First-principles data

Within r²SCAN, nickel interstitial in amorphous Ta$_2$O$_5$ (charge state 0, averaged over cells) (remark: a learned potential made the glass) is found to have a Bader charge of Ni (at the transition state of migration) of 0.47 e, a net spin moment (at the transition state of migration) of 0.0 μB, a distance from Ni to its nearest atom (at the transition state of migration) of 1.83 Å and a strain energy of the glass (at the transition state of migration) of 0.75 eV.
an extra Ni atom in amorphous As2Se3 (charge +1, mean over cells' lowest sites) was studied in r²SCAN (remark: a learned potential made the glass; the guest binds to a flaw of the glass in some cells), where its Bader charge of Ni equals 0.46 e and its net spin moment equals 1 μB.
Ni diffusing by the vacancy mechanism in silver (Fm-3m) (substitutional on the Ag site, paired with V_Ag) was studied in r²SCAN, where its Bader charge of Ni (at the transition state) equals 0.21 e, its magnetic moment of Ni (at the transition state) equals 1.04 μB, its relaxation volume (at the transition state) equals -7.4 Å³ and its shortest Ni-Ag distance (at the transition state) equals 2.58 Å.
Within r²SCAN, a single added Ni atom in borophosphosilicate glass of composition B:P:Si = 3:2:14 (charge state +1, ground-state site in each structural model, averaged over models) (remark: the glass is a bond-switching model) is found to have a Bader charge of Ni of 0.79 e and a net spin moment of 1 μB.
Ni migration by the vacancy mechanism in ZrSi2 (Cmcm) (on Si's site, paired with a vacancy of Si, axes c < a < b) was studied in r²SCAN, where its Bader charge of Ni (at the transition state) equals -0.63 e, its magnetic moment of Ni (at the transition state) equals 0 μB, its relaxation volume (at the transition state) equals -2.2 Å³, its shortest Ni-Si distance (at the transition state) equals 2.23 Å and its shortest Ni-Zr distance (at the transition state) equals 2.70 Å.
Within r²SCAN, Ni diffusing by the vacancy mechanism in trimolybdenum silicide (Pm-3n) (substitutional on the Mo site, paired with V_Mo) is found to have a Bader charge of Ni (in the lowest state) of -0.13 e, a magnetic moment of Ni (in the lowest state) of 0 μB, a relaxation volume (in the lowest state) of -9.1 Å³, a shortest Ni-Si distance (in the lowest state) of 2.50 Å and a shortest Ni-Mo distance (in the lowest state) of 2.64 Å.